Computed values

| Crystal | Space group | Case | Method | r<sub>min</sub>(Sn–N), charge state q = +1 [Å] | Δr(Sn) from the lattice site, q = +1 [Å] |
|---|---|---|---|---|---|
| Al<sub>3</sub>YN<sub>4</sub> | Cm, no. 8 | tin at the yttrium position, chemically ordered alloy | HSE | 2.00 | 0.04 |